Relaxed structures from a DFT study of these cases:
- C on O's site with added H near the interface of amorphous HfO2 on amorphous InGaZnO4
- C on O's site near the interface of amorphous HfO2 on amorphous InGaZnO4

They can include metastable forms and reference structures, such as a clean host or a free molecule. Learned potentials proposed many of the starting structures, and made any amorphous part.

A periodic cell (CGa20HHf40In20O159Zn20, charge +5), relaxed in r2SCAN:
261
Lattice="11 0 0 0 11 0 0 0 26.3517" pbc="T T T"
O 7.838 1.146 0.061
O 5.95 8.498 0.124
In 1.668 9.468 0.122
O 5.202 0.139 0.421
Ga 0.81 4.443 0.56
O 3.359 8.331 0.553
In 9.583 2.168 0.815
O 10.302 5.717 0.752
Zn 5.173 2.059 0.96
O 0.105 8.09 1.066
O 4.28 5.001 1.386
O 7.2 5.658 1.536
O 7.633 9.825 1.52
Zn 6.93 7.696 1.638
O 0.712 2.857 1.811
In 4.765 9.671 1.794
In 9.706 9.721 1.752
O 0.751 10.396 1.786
O 1.671 5.5 1.853
Zn 7.208 0.677 2.024
In 1.928 1.111 1.954
In 3.429 6.806 2.038
Ga 8.976 5.608 2.077
O 3.708 2.153 2.291
Zn 5.918 4.415 2.294
O 6.48 2.547 2.416
Ga 0.516 6.868 2.394
O 8.743 7.517 2.375
O 9.224 3.786 2.473
Zn 3.057 3.96 2.503
O 9.18 1 2.65
O 5.158 7.81 2.776
O 3.183 10.479 2.892
O 1.896 7.848 3.122
O 5.861 10.893 3.362
Ga 1.541 9.661 3.539
Zn 8.039 2.667 3.56
In 0.102 3.871 3.588
O 10.389 5.982 3.629
Zn 4.302 1.012 3.84
O 10.384 9.429 3.85
O 1.201 0.603 4.1
O 5.729 5.122 4.075
O 2.072 3.901 4.169
In 9.209 7.795 4.398
In 10.165 0.496 4.577
In 5.548 7.117 4.712
Ga 6.813 10.214 4.745
O 7.208 8.432 4.765
O 10.323 2.669 5.085
O 3.497 6.386 5.125
O 8.187 0.386 5.301
O 7.612 3.265 5.397
O 1.959 9.28 5.405
O 3.812 1.442 5.636
Ga 6.212 4.385 5.644
In 2.896 4.49 5.885
In 2.063 0.415 6.058
Ga 2.822 7.798 6.059
Ga 9.179 3.219 6.337
O 6.816 6.046 6.365
O 9.621 7.649 6.432
O 5.981 10.65 6.351
O 0.04 10.862 6.562
O 4.751 4.087 6.717
O 4.645 8.117 6.682
Zn 0.264 8.767 6.825
Ga 7.501 0.62 7.037
O 1.754 2.516 7.102
Zn 4.604 2.171 7.211
Ga 8.376 6.624 7.255
O 9.225 4.868 7.363
O 1.636 7.409 7.375
Ga 4.769 9.821 7.427
O 1.434 4.58 7.644
O 9.117 2.029 7.728
H 10.122 5.024 7.702
Zn 5.442 6.625 7.715
O 3.065 10.438 7.726
O 6.478 1.922 7.883
C 1.165 3.31 7.87
O 8.397 10.419 8.137
In 10.283 0.229 8.438
O 7.358 7.165 8.699
O 0.402 9.401 8.832
Zn 1.445 6.284 8.87
O 5.618 10.07 9.03
O 4.157 2.474 9.196
In 7.889 2.952 9.219
O 4.795 5.848 9.259
Ga 2.241 9.77 9.273
In 7.473 9.126 9.416
O 10.467 6.699 9.497
Zn 5.66 1.009 9.554
Zn 0.126 2.815 9.554
Ga 4.656 4.122 9.811
O 3.481 8.582 9.969
O 1.902 0.257 10.236
Ga 10.724 8.395 10.241
O 10.209 1.069 10.337
O 9.496 3.791 10.322
O 6.502 4.13 10.332
O 2.259 5.899 10.543
O 7.281 1.49 10.563
In 6.376 6.419 10.648
Ga 9.712 5.616 10.777
O 9.116 9.17 10.797
O 1.421 2.861 10.931
Ga 4.76 9.608 10.957
In 3.192 1.671 11.09
O 6.342 8.56 11.105
O 4.834 0.423 11.219
O 1.206 8.405 11.321
Ga 2.915 7.443 11.474
In 8.672 0.359 11.623
O 3.837 3.849 11.562
Ga 1.8 4.49 11.646
O 8.236 6.269 11.607
Zn 0.709 0.459 11.709
Zn 6.737 2.902 12.003
O 10.98 5.089 12.023
O 4.656 6.585 11.985
In 9.908 3.225 12.568
O 3.882 9.03 12.573
O 10.746 10.046 12.725
Ga 4.487 5.002 12.87
In 8.596 8.467 12.861
O 8.204 2.05 12.983
O 2.68 0.922 13.079
O 0.081 1.696 13.203
O 6.154 4.276 13.235
Ga 0.819 8.538 13.158
O 2.035 6.857 13.313
Zn 5.421 8.033 13.344
O 7.896 10.439 13.28
O 1.729 4.077 13.493
O 10.358 7.433 13.453
Zn 7.682 5.639 13.667
O 7.138 7.461 13.801
O 9.428 4.636 14.017
Zn 3.325 10.284 14.019
Hf 0.262 5.704 14.133
Zn 10.577 0.05 14.277
Hf 1.856 2.249 14.365
O 4.176 5.48 14.624
O 1.755 8.939 14.74
Hf 7.676 0.946 14.845
O 5.953 2.242 15.184
Hf 2.975 7.186 15.208
O 4.704 8.2 15.187
Hf 5.5 4.177 15.475
O 9.265 0.04 15.634
O 0.979 0.431 15.603
O 7.201 5.181 15.631
O 3.356 2.791 15.698
O 8.819 2.487 15.755
O 0.603 2.92 15.779
O 1.653 5.692 15.769
O 10.208 6.08 15.88
O 3.68 10.698 15.861
O 6.35 10.836 15.877
Hf 9.037 4.446 16.205
Hf 4.719 1.225 16.52
Hf 5.768 9.054 16.7
Hf 10.393 1.458 16.769
Hf 1.205 9.736 16.764
O 7.451 8.072 16.924
O 2.347 7.883 17.067
O 10.741 8.281 17.143
Hf 1.904 3.461 17.353
O 5.34 4.405 17.407
Hf 0.562 6.434 17.42
O 10.809 4.27 17.568
O 4.994 7.445 17.859
O 10.563 10.674 17.872
O 8.219 4.727 17.995
O 5.942 1.55 18.073
Hf 8.98 8.8 18.128
O 3.491 2.313 18.188
Hf 6.673 6.187 18.175
O 2.355 10.304 18.229
O 1.041 1.946 18.308
O 9.307 2.015 18.36
O 2.065 5.209 18.487
O 5.1 9.981 18.459
O 7.964 10.445 18.607
Hf 3.52 8.541 18.954
Hf 5.213 3.27 19.152
O 8.062 7.267 19.212
Hf 9.787 3.857 19.304
O 10.563 6.132 19.274
Hf 2.548 0.885 19.573
O 1.636 7.824 19.636
Hf 6.299 0.287 19.721
Hf 9.608 0.459 19.653
O 5.83 5.386 19.765
O 9.955 8.899 19.969
O 6.828 2.615 20.182
O 4.54 1.341 20.311
Hf 1.359 5.806 20.346
O 0.502 0.221 20.538
O 0.444 4.045 20.633
O 8.631 4.877 20.564
O 4.23 7.673 20.625
O 2.95 10 20.553
O 4.089 3.918 20.724
O 9.69 2.254 20.752
O 8.047 0.256 20.95
Hf 9.245 6.807 20.881
Hf 0.769 9.166 20.996
O 2.248 2.047 21.249
O 5.936 9.969 21.408
Hf 4.636 5.795 21.529
Hf 7.485 3.655 21.731
O 0.157 7.05 21.728
Hf 0.379 2.252 21.814
O 7.873 7.905 21.895
O 2.528 5.982 21.974
Hf 4.08 2.398 22.218
Hf 4.119 9.342 22.168
O 6.427 5.287 22.363
Hf 7.816 9.884 22.403
O 10.001 9.624 22.518
O 2.049 8.722 22.559
O 3.998 0.338 22.764
O 6.102 2.513 22.853
O 8.894 5.729 22.872
O 5.021 7.463 23.066
O 8.684 2.921 23.185
O 4.095 4.35 23.154
O 0.609 0.863 23.411
O 0.404 3.447 23.442
Hf 1.542 6.995 23.433
Hf 7.197 6.831 23.497
O 8.465 0.18 24.003
O 7.064 8.849 24.111
O 3.202 2.221 24.202
Hf 9.712 4.42 24.205
Hf 10.357 10.487 24.297
O 3.874 9.444 24.414
O 6.098 0.366 24.503
Hf 7.25 2.077 24.53
O 0.055 6.083 24.532
Hf 4.117 0.417 24.794
O 2.964 6.438 24.838
O 0.575 8.704 24.821
Hf 1.192 2.118 24.96
Hf 4.02 4.361 25.069
O 5.605 5.887 25.115
Hf 4.553 7.689 25.125
O 8.343 6.578 25.241
O 8.199 3.718 25.487
O 5.479 2.985 25.632
O 10.694 3.401 25.826
Hf 10.106 7.376 25.763
O 9.249 9.344 25.838
Hf 7.215 10.111 25.763
O 10.784 0.838 25.875
O 2.231 3.794 25.915
O 2.402 0.505 26.089
Zn 7.08 5.124 26.061

A periodic cell (CGa20HHf40In20O159Zn20, charge +5), relaxed in r2SCAN:
261
Lattice="11 0 0 0 11 0 0 0 26.3517" pbc="T T T"
O 7.84 1.147 0.054
O 5.952 8.492 0.121
In 1.648 9.469 0.144
O 5.2 0.133 0.419
Ga 0.78 4.45 0.549
O 3.354 8.341 0.542
O 10.268 5.713 0.749
In 9.583 2.155 0.823
Zn 5.156 2.055 0.96
O 0.078 8.077 1.084
O 4.27 5.002 1.348
O 7.19 5.668 1.523
O 7.619 9.824 1.521
Zn 6.909 7.696 1.66
O 0.679 2.853 1.802
O 1.659 5.515 1.819
In 4.752 9.676 1.798
In 9.678 9.683 1.795
O 0.715 10.387 1.799
Zn 7.193 0.678 2.023
In 1.895 1.107 1.962
In 3.42 6.808 2.015
Ga 8.958 5.612 2.091
O 3.682 2.15 2.284
Zn 5.905 4.422 2.278
O 6.464 2.554 2.391
Zn 3.025 3.958 2.443
Ga 0.503 6.859 2.417
O 8.71 7.513 2.43
O 9.193 3.781 2.465
O 9.162 0.997 2.656
O 5.131 7.817 2.782
O 3.15 10.482 2.87
O 1.892 7.84 3.119
O 5.835 10.902 3.361
Ga 1.526 9.651 3.546
Zn 8.012 2.657 3.56
In 0.05 3.843 3.594
O 10.375 5.967 3.637
Zn 4.26 1.002 3.84
O 10.356 9.396 3.887
O 5.734 5.167 4.041
O 1.157 0.603 4.102
O 2.037 3.901 4.11
In 9.161 7.774 4.465
In 10.131 0.495 4.591
In 5.52 7.139 4.735
O 7.17 8.461 4.782
Ga 6.784 10.243 4.762
O 10.284 2.698 5.133
O 3.487 6.401 5.187
O 8.164 0.4 5.291
O 7.578 3.257 5.365
O 1.99 9.292 5.386
O 3.766 1.347 5.647
Ga 6.206 4.407 5.603
In 2.803 4.509 5.832
In 2.001 0.374 6.067
Ga 2.806 7.825 6.099
Ga 9.13 3.274 6.385
O 6.691 6.074 6.394
O 5.976 10.722 6.365
O 4.679 3.964 6.544
O 9.529 7.503 6.505
O 10.986 10.763 6.551
O 4.611 8.205 6.716
Zn 0.159 8.688 6.89
Ga 7.514 0.703 7.04
O 1.66 2.448 7.076
Zn 4.566 2.109 7.197
Ga 8.326 6.402 7.341
O 1.604 7.431 7.398
Ga 4.742 9.922 7.421
O 1.45 4.527 7.618
O 8.784 4.633 7.634
O 9.054 1.948 7.689
H 4.499 4.826 7.725
Zn 5.465 6.851 7.829
O 3.026 10.474 7.768
O 6.436 1.987 7.87
C 1.13 3.271 7.855
O 8.354 10.41 8.116
In 10.233 0.228 8.407
O 4.329 5.446 8.527
Zn 1.424 6.194 8.825
O 7.24 7.112 8.77
O 0.385 9.417 8.853
O 5.604 10.112 9.036
In 7.846 3.233 9.059
O 4.128 2.474 9.238
Ga 2.229 9.722 9.276
In 7.463 9.123 9.383
Zn 5.673 1.087 9.549
O 10.506 6.695 9.483
Zn 0.103 2.819 9.555
Ga 4.521 4.16 9.87
O 3.51 8.537 9.947
O 6.371 4.427 10.205
Ga 10.725 8.381 10.242
O 10.182 1.02 10.335
O 1.951 0.13 10.371
O 9.495 3.751 10.384
O 7.243 1.801 10.508
O 2.336 5.812 10.493
Ga 9.833 5.568 10.745
O 9.113 9.148 10.771
O 1.44 2.819 10.915
In 6.582 6.489 10.854
Ga 4.762 9.626 10.924
In 3.2 1.612 11.13
O 6.357 8.602 11.09
O 4.909 0.432 11.23
O 1.227 8.336 11.312
Ga 2.933 7.39 11.426
In 8.514 0.497 11.529
O 3.849 3.843 11.632
Zn 0.609 0.382 11.671
Ga 1.838 4.437 11.659
O 8.424 6.22 11.673
O 4.689 6.548 11.822
Zn 6.772 3.057 11.958
O 0.063 5.075 12.026
In 9.942 3.213 12.561
O 3.942 9.037 12.572
O 10.745 9.926 12.765
Ga 4.541 5.056 12.867
In 8.777 8.585 12.892
O 8.181 2.108 12.98
O 2.767 0.95 13.137
O 0.068 1.624 13.159
O 6.25 4.406 13.183
Ga 0.903 8.473 13.163
O 7.898 10.508 13.208
O 2.148 6.821 13.293
Zn 5.518 8.186 13.35
O 1.733 4.026 13.516
O 10.441 7.386 13.506
O 7.226 7.522 13.647
Zn 7.861 5.718 13.701
O 9.526 4.601 14.046
Zn 3.372 10.29 14.025
Hf 0.35 5.66 14.157
Zn 10.527 0.019 14.253
Hf 1.812 2.193 14.39
O 4.265 5.499 14.624
O 1.838 8.915 14.728
Hf 7.642 0.987 14.815
O 5.91 2.289 15.146
Hf 3.064 7.194 15.218
O 4.789 8.233 15.193
Hf 5.647 4.244 15.459
O 9.209 0.021 15.602
O 0.944 0.422 15.566
O 7.336 5.226 15.611
O 3.249 2.745 15.742
O 8.763 2.471 15.767
O 0.498 2.935 15.766
O 1.741 5.7 15.784
O 6.286 10.863 15.812
O 10.294 6.066 15.902
O 3.593 10.722 15.899
Hf 9.16 4.413 16.224
Hf 4.679 1.257 16.5
Hf 10.358 1.412 16.748
Hf 5.85 9.072 16.731
Hf 1.296 9.753 16.739
O 7.539 8.11 16.885
O 2.438 7.898 17.068
O 10.83 8.298 17.124
Hf 1.892 3.452 17.351
O 5.412 4.405 17.381
Hf 0.638 6.454 17.44
O 10.876 4.292 17.613
O 5.075 7.447 17.853
O 10.566 10.657 17.851
O 5.921 1.546 18.043
O 8.279 4.725 17.982
Hf 9.055 8.827 18.105
O 3.495 2.346 18.217
Hf 6.736 6.183 18.2
O 1.056 1.906 18.271
O 2.377 10.302 18.254
O 9.34 2.026 18.355
O 2.116 5.209 18.504
O 5.138 9.971 18.476
O 7.988 10.451 18.586
Hf 3.569 8.54 18.959
Hf 5.225 3.275 19.141
O 8.112 7.287 19.196
Hf 9.816 3.863 19.32
O 10.599 6.15 19.281
Hf 2.563 0.892 19.579
O 1.673 7.819 19.622
Hf 6.319 0.301 19.717
Hf 9.637 0.459 19.655
O 5.87 5.372 19.763
O 9.993 8.924 19.961
O 6.847 2.599 20.153
O 4.558 1.341 20.31
Hf 1.391 5.805 20.354
O 0.529 0.224 20.534
O 0.466 4.05 20.641
O 8.647 4.886 20.562
O 4.263 7.661 20.622
O 2.974 9.995 20.558
O 9.714 2.253 20.748
O 4.121 3.921 20.73
O 8.071 0.257 20.936
Hf 9.274 6.819 20.884
Hf 0.812 9.166 20.987
O 2.262 2.057 21.25
O 5.953 9.985 21.402
Hf 4.652 5.791 21.543
Hf 7.488 3.649 21.713
O 0.185 7.067 21.725
Hf 0.395 2.253 21.825
O 7.881 7.913 21.876
O 2.548 5.989 21.987
Hf 4.091 2.4 22.226
Hf 4.143 9.351 22.177
O 6.448 5.283 22.366
Hf 7.835 9.889 22.398
O 10.007 9.626 22.52
O 2.071 8.727 22.565
O 4.007 0.343 22.766
O 6.114 2.507 22.834
O 8.923 5.758 22.86
O 5.039 7.462 23.066
O 8.691 2.931 23.163
O 4.108 4.349 23.163
O 0.613 0.863 23.412
O 0.411 3.452 23.444
Hf 1.55 7.004 23.445
Hf 7.212 6.842 23.485
O 8.473 0.192 23.995
O 7.08 8.857 24.1
O 3.197 2.219 24.202
Hf 9.711 4.427 24.196
Hf 10.359 10.486 24.303
O 3.901 9.446 24.405
O 6.101 0.367 24.503
Hf 7.256 2.076 24.523
O 0.065 6.082 24.54
Hf 4.12 0.418 24.803
O 2.966 6.441 24.841
O 0.58 8.702 24.829
Hf 1.191 2.118 24.966
Hf 4.02 4.359 25.084
O 5.601 5.883 25.114
Hf 4.559 7.687 25.127
O 8.344 6.58 25.226
O 8.183 3.729 25.455
O 5.467 2.968 25.622
O 10.676 3.397 25.817
Hf 10.103 7.375 25.764
O 9.246 9.342 25.836
Hf 7.216 10.11 25.763
O 10.788 0.835 25.876
O 2.219 3.792 25.923
O 2.398 0.498 26.093
Zn 7.085 5.135 26.053

A periodic cell (CGa20HHf40In20O159Zn20, charge +5), relaxed in r2SCAN:
261
Lattice="11 0 0 0 11 0 0 0 26.3517" pbc="T T T"
O 7.819 1.128 0.059
O 5.938 8.475 0.156
In 1.651 9.446 0.156
O 5.168 0.115 0.429
Ga 0.8 4.456 0.572
O 3.348 8.318 0.596
In 9.556 2.185 0.808
O 10.277 5.719 0.758
Zn 5.164 2.05 0.95
O 0.082 8.085 1.094
O 4.269 5.026 1.355
O 7.602 9.822 1.54
O 7.185 5.669 1.576
Zn 6.895 7.707 1.721
O 0.712 2.871 1.818
In 4.729 9.672 1.838
In 9.663 9.687 1.799
O 0.711 10.395 1.805
In 1.903 1.107 1.95
O 1.662 5.531 1.854
Zn 7.188 0.691 2.006
Ga 8.969 5.618 2.106
In 3.437 6.807 2.124
O 3.686 2.143 2.264
Zn 5.882 4.441 2.334
O 6.474 2.577 2.366
Zn 3.044 3.955 2.445
Ga 0.502 6.877 2.432
O 8.72 7.522 2.439
O 9.219 3.787 2.468
O 9.164 1.011 2.633
O 5.143 7.826 2.871
O 3.139 10.471 2.958
O 1.868 7.869 3.176
O 5.821 10.952 3.337
Zn 8.018 2.666 3.537
In 0.092 3.878 3.603
O 10.377 5.973 3.644
Ga 1.45 9.678 3.554
Zn 4.272 1.055 3.843
O 10.331 9.429 3.898
O 1.165 0.622 4.105
O 2.083 3.888 4.13
O 5.5 5.079 4.109
In 9.13 7.769 4.486
In 10.128 0.553 4.568
Ga 6.793 10.29 4.716
O 7.175 8.529 4.767
In 5.558 7.133 4.857
O 10.327 2.726 5.131
O 3.436 6.416 5.096
O 8.174 0.424 5.262
O 7.595 3.191 5.358
O 1.735 9.254 5.481
O 3.754 1.56 5.618
Ga 6.32 4.449 5.598
In 3.013 4.452 5.785
O 7.087 6.098 6.022
Ga 2.736 7.828 5.962
In 2.008 0.506 6.056
O 5.95 10.811 6.295
Ga 9.159 3.298 6.37
O 9.683 7.535 6.493
O 10.995 10.938 6.552
O 4.848 4.133 6.716
O 4.533 8.225 6.669
Zn 0.125 8.872 6.742
Ga 7.533 0.732 7.001
O 1.714 2.494 7.109
Zn 4.635 2.198 7.194
Ga 8.4 6.421 7.303
Ga 4.772 9.941 7.338
O 1.537 4.577 7.607
O 8.84 4.629 7.631
O 2.037 7.428 7.643
O 9.07 1.959 7.669
O 3.052 10.53 7.694
O 6.464 1.983 7.879
C 1.175 3.338 7.856
H 4.877 5.132 7.878
O 8.364 10.419 8.061
In 10.22 0.265 8.416
Zn 3.88 7.29 8.395
O 4.667 5.6 8.762
Zn 1.261 6.124 8.847
O 7.506 7.079 8.774
O 0.389 9.4 8.755
O 5.612 10.077 8.974
In 7.902 3.203 9.059
O 4.15 2.457 9.222
Ga 2.215 9.763 9.174
In 7.491 9.073 9.283
Zn 5.73 1.051 9.526
Zn 0.129 2.869 9.545
O 10.502 6.702 9.518
Ga 4.585 4.099 9.884
O 3.512 8.531 9.863
Ga 10.739 8.415 10.208
O 1.986 0.112 10.338
O 10.235 1.045 10.333
O 6.436 4.291 10.268
O 9.516 3.765 10.394
O 7.315 1.714 10.485
O 2.352 5.852 10.485
In 6.562 6.429 10.586
O 9.129 9.195 10.736
Ga 9.783 5.591 10.785
O 1.478 2.825 10.895
Ga 4.819 9.608 10.877
O 6.375 8.55 11.009
In 3.229 1.595 11.116
O 4.931 0.406 11.189
O 1.242 8.376 11.283
In 8.575 0.425 11.524
Ga 2.925 7.407 11.496
O 3.86 3.833 11.616
Ga 1.863 4.452 11.638
Zn 0.655 0.397 11.656
O 8.34 6.247 11.654
O 4.737 6.534 11.776
Zn 6.832 2.995 11.951
O 0.073 5.084 12.009
O 3.917 8.981 12.467
In 9.981 3.193 12.555
O 10.752 9.972 12.736
Ga 4.59 5.047 12.829
In 8.718 8.535 12.847
O 8.25 2.062 12.962
O 2.829 0.913 13.135
Ga 0.878 8.508 13.141
O 0.168 1.651 13.163
O 6.239 4.314 13.202
O 7.905 10.474 13.211
O 2.128 6.844 13.281
Zn 5.501 8.065 13.259
O 1.76 4.046 13.492
O 10.429 7.4 13.456
Zn 7.776 5.687 13.653
O 7.214 7.519 13.73
O 9.503 4.606 14.006
Zn 3.39 10.237 14.028
Hf 0.316 5.668 14.128
Zn 10.642 0.043 14.256
Hf 1.913 2.227 14.362
O 4.241 5.501 14.573
O 1.822 8.926 14.716
Hf 7.723 0.958 14.815
O 4.744 8.218 15.097
O 6 2.255 15.162
Hf 3.029 7.182 15.213
Hf 5.554 4.187 15.447
O 9.312 0.04 15.591
O 1.032 0.405 15.602
O 7.249 5.198 15.586
O 8.855 2.483 15.748
O 3.397 2.784 15.699
O 0.648 2.895 15.774
O 1.701 5.685 15.758
O 10.247 6.066 15.866
O 3.806 10.647 15.877
O 6.424 10.852 15.878
Hf 9.069 4.443 16.195
Hf 4.771 1.239 16.509
Hf 5.752 9.085 16.668
Hf 10.425 1.449 16.765
Hf 1.202 9.716 16.773
O 7.437 8.091 16.921
O 2.353 7.88 17.055
O 10.74 8.265 17.143
Hf 1.93 3.45 17.353
O 5.381 4.396 17.378
Hf 0.58 6.422 17.415
O 10.825 4.255 17.557
O 4.974 7.442 17.797
O 10.57 10.664 17.863
O 8.228 4.74 17.971
O 5.958 1.546 18.075
Hf 8.976 8.797 18.126
O 3.512 2.317 18.191
Hf 6.671 6.198 18.159
O 2.364 10.297 18.218
O 1.064 1.932 18.299
O 9.333 2.012 18.353
O 2.075 5.203 18.486
O 5.121 9.964 18.468
O 7.977 10.45 18.611
Hf 3.527 8.535 18.95
Hf 5.229 3.276 19.153
O 8.055 7.268 19.208
Hf 9.791 3.858 19.298
O 10.564 6.122 19.262
Hf 2.562 0.879 19.574
O 1.637 7.821 19.628
Hf 6.302 0.274 19.731
Hf 9.607 0.458 19.655
O 5.81 5.397 19.738
O 9.952 8.89 19.968
O 6.839 2.62 20.181
O 4.55 1.332 20.313
Hf 1.356 5.805 20.346
O 0.499 0.213 20.535
O 8.62 4.875 20.543
O 2.955 9.993 20.548
O 0.446 4.039 20.623
O 4.234 7.663 20.615
O 4.103 3.906 20.729
O 9.683 2.257 20.756
Hf 9.237 6.799 20.879
O 8.049 0.244 20.958
Hf 0.762 9.161 20.997
O 2.249 2.039 21.247
O 5.936 9.959 21.414
Hf 4.629 5.786 21.531
Hf 7.502 3.646 21.741
O 0.151 7.041 21.722
Hf 0.378 2.249 21.817
O 7.874 7.892 21.905
O 2.523 5.976 21.976
Hf 4.081 2.388 22.229
Hf 4.117 9.331 22.175
O 6.421 5.274 22.349
Hf 7.815 9.871 22.415
O 10 9.616 22.527
O 2.043 8.714 22.558
O 3.992 0.323 22.771
O 6.103 2.501 22.845
O 8.879 5.696 22.857
O 5.01 7.449 23.07
O 8.677 2.909 23.211
O 4.087 4.339 23.163
O 0.595 0.86 23.413
O 0.39 3.446 23.443
Hf 1.54 6.99 23.441
Hf 7.181 6.811 23.502
O 8.451 0.16 24.009
O 7.046 8.828 24.123
O 3.185 2.203 24.207
Hf 9.693 4.423 24.224
Hf 10.347 10.484 24.313
O 3.866 9.424 24.423
O 6.08 0.353 24.516
Hf 7.231 2.067 24.543
O 0.046 6.085 24.531
Hf 4.097 0.398 24.808
O 2.959 6.435 24.843
O 0.568 8.701 24.84
Hf 1.176 2.123 24.962
Hf 4.015 4.362 25.082
O 5.615 5.881 25.108
O 8.35 6.542 25.227
Hf 4.549 7.68 25.152
O 8.183 3.706 25.513
O 5.465 2.974 25.621
O 10.69 3.412 25.832
Hf 10.096 7.37 25.774
Hf 7.193 10.09 25.778
O 10.762 0.852 25.873
O 2.223 3.794 25.925
O 9.229 9.329 25.853
O 2.377 0.484 26.101
Zn 7.074 5.126 26.1
